Simulation summary

At the rev-vdW-DF2 + harmonic transition-state theory level, inward diffusion of B at the ferromagnetic Co(0001) surface (2.1 B atoms/nm², from its most stable site up to 2.15 Å deep to that 2.15 to 4.3 Å deep) (remark: not checked against measurements; a lower route may have been missed) shows a decadic logarithm of the 200 °C rate coefficient in s⁻¹ of -7.3, a decadic logarithm of the 300 °C rate coefficient in s⁻¹ of -3.8 and a decadic logarithm of the 400 °C rate coefficient in s⁻¹ of -1.3.